DFT results

We ran r2SCAN+rVV10//rev-vdW-DF2 on NH2NH adsorbed on Mo(321) already carrying 7.2 Cl adatoms per square nanometre (supercell area of 1.11 nm²) (remark: the same calculation in rev-vdW-DF2 missed its lab check on clean surfaces) and found that its reaction energy of formation from gaseous NH3 and gaseous H2 is 0.20 eV and its E_ads − E_ads(clean surface), positive if weaker is 0.55 eV.
When interstitial O near the interfaces of ZrO2 over SiO2 on Si(001) (0.2 Å into the amorphous SiO2 from interface 3, the second interface of SiO2 with ZrO2, bonded to 1 O + 2 Zr at charge 0, bonded to 2 Zr at charge -2, Fermi level at the VBM of Si, against O2 molecules) is calculated with HSE06 hybrid DFT (remark: one site in one model; not checked against measurements), the formation energy (q = 0) is 0.95 eV.
When N adatom on Ru(10-15) already carrying 8.9 NH species/nm² (supercell area of 1.35 nm²) is calculated with RPBE//rev-vdW-DF2 (remark: the same calculation in rev-vdW-DF2 missed its lab check on clean surfaces; the layer rearranges into a higher form than its reference, and a lower one may exist), the reaction energy of formation from gaseous NH3 and gaseous H2 is 1.60 eV and the E_ads − E_ads(clean surface), positive if weaker is 1.52 eV.
When an interstitial O2 molecule in amorphous In-Ga-Zn oxide (In:Ga:Zn = 1:4:1) (mean over sites beside voids, Fermi level at the conduction band minimum, against O2 gas) is calculated with HSE06 (relaxed in HSE06) (remark: a learned potential made the glass; not checked against measurements, and a related check on crystals missed; without dispersion), the defect formation energy, q = 0 is 1.22 eV, the defect formation energy, q = -1 is 0.36 eV and the defect formation energy, q = -2 is -0.38 eV.
When Ni(CO)3 surface species on a NiAl(100) slab with aluminum termination is calculated with RPBE//rev-vdW-DF2 (remark: the same calculation in rev-vdW-DF2 missed its lab check; some starts fell apart, so it may be short-lived), the formation energy referenced to solid Ni and gas-phase CH4, H2O and H2 is 4.96 eV.
When vacant O site near the boundary between non-crystalline ZrO2 and non-crystalline SiO2 (4.0 Å deep in amorphous ZrO2 measured from interface 2, site bonded to 3 Zr atoms, Fermi level at its own VBM, O2 molecules as reservoir) is calculated with r2SCAN meta-GGA (remark: one site in one model; a nearby site is lower; a lower state of another sort isn't counted; a lower structure may be missing; not checked against measurements), the formation energy (q = +2) is 1.25 eV.
We ran rev-vdW-DF2 on SiH2Cl* on NbSi2(10-12) (Si-terminated) with 16.9 Nb per nm² pre-adsorbed (supercell area of 1.53 nm²) (remark: this method missed its lab check on clean surfaces; the surface itself rearranges; the layer rearranges into a lower form than its reference; an adsorbed state may be short-lived; the layer is metastable) and found that its formation energy taking SiH4(g), HCl(g) and H2(g) as reference states is -2.96 eV and its E_ads − E_ads(clean surface), positive if weaker is -1.17 eV.
When interstitial O near the interface of amorphous HfO2 on amorphous InGa3Zn2O8 (0.3 Å into the amorphous InGa3Zn2O8 from interface 1, bonded to 1 O + 2 Zn at charge +1, bonded to 2 Hf + 2 Zn at charge -2, Fermi level at the VBM of amorphous InGa3Zn2O8, against O2 molecules) is calculated with HSE06 hybrid DFT (remark: one site in one model; not converged with the cell's size; not checked against measurements), the formation energy (q = +1) is -1.02 eV.